Computed values

With r2SCAN, we obtain for CsInO2 (C2/c) a V/N of 24.7 A^3/atom. With HSE06, we obtain for RaCaMo₂O₈ (#164) a V/N of 19.6 A^3/atom. With r2SCAN, we obtain for NaBeBN₂ (#57) a V/N of 10.8 A^3/atom. Calculations on BaZr2SnS6 (Pmc21) with r2SCAN yield a ΔEf of -1.70 eV/atom.